Na2LiAg2F5 (space group Imm2) was studied in PBE, where its average distance from Li to its 6 nearest neighbors equals 2.252 angstrom.

Within PBE, Ag8Cl10LiNa (space group P-1) is found to have an average distance from Li to its 6 nearest neighbors of 2.684 angstrom.